Computed values

Zr6Ru2Li3Zn [I4mm]; r2SCAN+SOC; density of states within about 0.4 eV of the Fermi level: 0.850 states/eV per atom; energy of mixing from Zr3RuZn2 and Zr3RuLi2 in the P4/mmm structure: -18.43 meV/atom
WCrB (tungsten chromium boride) [Immm], neutral missing tungsten atom (VW), 30-atom simulation cell; HSE; density of states within about 0.4 eV of the Fermi level: 0.364 states/eV per atom
MgAu₅Al intermetallic [P4/mmm], silver incorporated on the gold sublattice (AgAu) (12-fold site), 1 in every 20 substituted; mBEEF; density of states within about 0.4 eV of the Fermi level: 0.277 states/eV per atom
Mo₃ReS₆Te₂ [Pmm2], neutral native tellurium interstitial (Teᵢ), 24-atom simulation cell; rVV10; density of states within about 0.4 eV of the Fermi level: 0.233 states/eV per atom
TaMoSSe₃ [P3m1], arsenic incorporated on the sulfur sublattice (AsS) (next to 3 Mo), 1 in every 6 substituted; HSE06+D3(BJ); density of states within about 0.4 eV of the Fermi level: 0.359 states/eV per atom
1T-PdSe2 [P-3m1], Ni substituting for Pd, 1 in 9; r2SCAN+rVV10; density of states within about 0.4 eV of the Fermi level: 0.384 states/eV per atom
Sc₂IrAl intermetallic [P4/mmm]; r²SCAN; density of states within about 0.4 eV of the Fermi level: 0.438 states/eV per atom
Mo₂CoNi intermetallic [I4/mmm], neutral molybdenum-on-cobalt antisite (MoCo), 32-atom simulation cell; HSE; density of states within about 0.4 eV of the Fermi level: 0.518 states/eV per atom; spin polarisation near the Fermi level: 10.94 %; largest spin moment on one atom: 1.824 μB